Calculated properties

| formula | symmetry | case | theory | remark | result |
|---|---|---|---|---|---|
| freestanding (011)-oriented Hf0.5Zr0.5O2 thin film 8 cation layers thick, cut from the ferroelectric orthorhombic Pca2_1 phase | - | polar axis: c, cation order: alternating Hf/Zr planes, substitution: 2 Cl for one O, substitutions per face: 1 per 37 Å² cell, face labels: by as-cut polarization | r2SCAN+rVV10 | not checked against measurements; the film left that phase as it relaxed, and what it became depends on the search | mean QTAIM charge of the cations in cation plane 1 from the surface at the positive end of the polarization 2.59 e; mean QTAIM charge of the cations in cation plane 2 from the surface at the positive end of the polarization 2.66 e; mean QTAIM charge of the cations in cation plane 3 from the surface at the positive end of the polarization 2.67 e; mean QTAIM charge of the cations in cation plane 4 from the surface at the positive end of the polarization 2.68 e; mean QTAIM charge of the cations in cation plane 5 from the surface at the positive end of the polarization 2.68 e; mean QTAIM charge of the cations in cation plane 6 from the surface at the positive end of the polarization 2.68 e |
| ZrN | Fm-3m | dissolved Ni, rich limits set by the pure elements or spontaneous vacancies, ignoring other compounds | PBEsol on r2SCAN geometries | the same calculation in r2SCAN missed its lab check | Q (V_Zr mechanism, equilibrium, Zr-rich, from the most stable site) 7.81 eV; activation energy for N-vacancy-mediated diffusion at equilibrium under Zr-rich conditions, referenced to the most stable site 2.99 eV; activation energy for Zr-vacancy-mediated diffusion at equilibrium under N-rich conditions, referenced to the most stable site 2.68 eV; Q (V_N mechanism, equilibrium, N-rich, from the most stable site) 9.76 eV |
| Mo | Im-3m | helium hopping between interstitial positions, in a 1 bar helium atmosphere, treated as a dilute solid solution with no compound phases | RPBE + harmonic transition-state theory on rescaled r2SCAN geometries and vibrations | not checked against measurements; rough, as the barrier is comparable to kT | log₁₀[Φ/(atoms m⁻¹ s⁻¹)] at 100 °C -59.2; log₁₀[Φ/(atoms m⁻¹ s⁻¹)] at 400 °C -25.6; log₁₀[Φ/(atoms m⁻¹ s⁻¹)] at 800 °C -10.0 |
| magnesium-doped ZrO2, monoclinic P21/c polymorph, 3.12% cation-site substitution, 1.56% of O sites vacant as compensation | - | epitaxial constraint: polar phase (001), biaxial strain +3%, orientation of lowest energy for this phase, 1 SQS, Zr31MgO63 | r²SCAN | not checked against measurements | total energy difference with respect to the Pca2_1 ferroelectric film -106.3 meV per formula unit |
| N_O with added H near the a-HfO2/a-In3GaZn2O8 interface | - | distance from interface 1 into the amorphous In3GaZn2O8: 6.4 Å | HSE | one site in one model | total spin magnetization in charge state 0 0.00 μ_B |
| β-Si3N4(0001) with NH2 and NH coverages of 6.0 and 6.0 nm⁻² | - | band of the antisymmetric Si-N stretch of NH bonded to two Si (mixed with the bend of NH bonded to two Si; one mode per cell) at the reacting site after the step N-H* + MoF6 → N-MoF5* + HF, computational cell 1.5 nm² in area | r2SCAN+rVV10 | the product may have lower forms | average length of the stretching bonds 1.708 Å; Cartesian IFC between the bonded atoms in the bond direction 20.6 eV/Å² |
| Cl-transfer step from adsorbed SiCl3 to the Ru(0001) surface, SiCl3* → SiCl2* + Cl* | - | - | harmonic transition-state theory on r2SCAN+rVV10//rev-vdW-DF2 | the same calculation in rev-vdW-DF2 missed its lab check on barriers | log10(k1/s⁻¹), forward step, T = 200 °C 11.2; log10(k1/s⁻¹), forward step, T = 300 °C 11.5; log10(k1/s⁻¹), forward step, T = 400 °C 11.7; log10(k_rev/s⁻¹) at 300 °C, per site at unit coverages 3.4 |
| gas-phase silylation Ru(Me-amd)2(CO)2 + SiH4 → Ru(Me-amd)(SiH3)(CO)2 + HMe-amd | - | HMe-amd: N,N'-dimethylacetamidine, Me-amd: N,N'-dimethylacetamidinate | ωB97M-V//ωB97X-D3(BJ) | - | Eckart κ(T) for the highest transition state at T = 100 °C 1; Eckart κ(T) for the highest transition state at T = 200 °C 1; Eckart κ(T) for the highest transition state at T = 300 °C 1; Eckart κ(T) for the highest transition state at T = 400 °C 1 |
| amorphous indium gallium zinc oxide (In:Ga:Zn = 4:1:1 in atomic ratio) with interstitial hydrogen | - | Ga-bound H in charge state -1, bond length 1.55 Å, min. H···O separation 2.47 Å | r²SCAN | a learned potential made the glass; this method's wavenumbers just missed their lab check | highest harmonic vibrational frequency of H 1921 cm-1; q_Bader(H) -0.37 e |
| Al(C2H5)2* dissociation into Al(C2H5)* and C2H5* on the Al-terminated θ-CuAl2(001) surface | - | - | rev-vdW-DF2 | this method puts whole depositions too far uphill | reaction energy with each species adsorbed separately -0.19 eV |
| Si(100)-(2×1), with one Cl on each dimer atom | - | PH3 adsorbed, 1.18 nm² cell | transition-state theory on ωB97M-V//r2SCAN+rVV10 | not checked against measurements | Ea(molecular desorption, 250 °C) in the Arrhenius rate law 0.05 eV; log10 k_des (k_des in s⁻¹) for desorption of the intact molecule at 150 °C 12.7; log10 k_des (k_des in s⁻¹) for desorption of the intact molecule at 250 °C 12.9; log10 k_des (k_des in s⁻¹) for desorption of the intact molecule at 350 °C 12.9; log10 k_des (k_des in s⁻¹) for desorption of the intact molecule at 450 °C 12.9 |
| aqueous silicon–hydrogen bond oxidation in the Si(GeH3)2(OH)–H cluster model of SiGe with HO2⁻ as the oxidizing agent | - | 3 additional explicit water molecules, 1 M etchant, stepwise oxidation | ωB97M-V/SMD//B3LYP-D4 | this method missed its lab check; the change with temperature is unreliable; probably too high, as this functional overestimates saddles with a long O-O bond | Gibbs energy of activation at 80 °C taken as the largest increase from the reactants or any preceding minimum 71.6 kJ mol⁻¹; common logarithm of the transition-state theory (TST) rate per bond per second in 1 molar etchant at 80 °C 2.3 |
| gaseous BMe3(AsH3)⁺ | - | doublet, cation of: (arsine)trimethylboron | ωB97X-D3(BJ) | - | largest ∠C–B–C 126 degrees |
| interstitial H at the metastable form of the coincidence interface of tetragonal MoSi2(110) with O-terminated α-quartz SiO2(0001) | - | one solute atom per 1.59 nm², matched at 9:7 surface cells, rotated by 19°, SiO2 strained by 4.4% and 4% | r²SCAN | not checked against measurements; an idealized interface, with no sites tried inside the SiO2; the partner has distorted; the clean interface may be only metastable; the host has moments that may be an artifact | energy of the solute at its most stable segregation site minus that at an interstitial site in bulk MoSi2 -1.92 eV |
| 4H-SiC | P63mc | Ti on Si's site next to a vacancy of Si, 4H polytype, charge -2, spin 1, on the hexagonal site of Si and the quasi-cubic site of Si, about Cs symmetry, nucleus: Ti with 4 C at 1.85 to 2.10 Å, part of the defect, 4.4 Å from the atom with the most spin | r2SCAN on HSE06 geometries | not checked against measurements | ⁴⁷Ti quadrupolar coupling constant -37.4 MHz |
| Au cluster with 6 atoms on θ-TaN(0001), the next N sites being fully occupied by NH | - | without surface reaction | GGA-PBEsol | the same calculation in r2SCAN+rVV10 missed its lab check; a larger cell may hold a lower, longer shape; an idealized termination | energy of the heaped or upright form less the flat-lying form 0.03 eV |